At the HSE level, hexagonal AlCu₃Ni₂ (P6/mmm, No. 191) shows an average volume per atom of 12.8 Å³ per atom.